{"compound": "Hf4NiSn", "space_group": "No. 124", "method": "r2SCAN+SOC", "density of states within about 0.4 eV of the Fermi energy [states/eV per atom]": 0.969}